r2SCAN run on Sc-Ni-Cu-Al compound Sc3Ni2CuAl3 [No. 189] (remark: metallic, and in good metals electrons carry most of the heat) finished: bulk-to-shear modulus ratio = 2.00, longitudinal speed of sound = 6.42 km s⁻¹, transverse speed of sound = 3.52 km s⁻¹, mean sound velocity v_m = 3.92 km s⁻¹, θ_D = 464 K, theoretical minimum κ_L = 1.2 W m-1 K-1
r2SCAN run on CaMgPt2Ge2 [P-3m1] finished: average Ca Bader charge = 1.46 e, average Mg Bader charge = 1.65 e, average Pt Bader charge = -1.51 e, average Ge Bader charge = -0.05 e